Calculated properties

compound & functional & remark & ε(0) \\
\hline
amorphous Si$_{0.55}$Al$_{0.45}$O$_{0.744}$N$_{0.687}$ & r²SCAN & a learned potential made the glass & 8.08 \\
amorphous Si95Zr5 oxynitride with 25% N & r²SCAN & a learned potential made the glass & 5.23 \\